DFT results

crystal & space group & system & method & remark & specific surface energy [J/m²] \\
\hline
Cu8AlSi2 & P-3m1 & (11-20) surface & r2SCAN meta-GGA & perhaps lowered by a distortion & 1.3 \\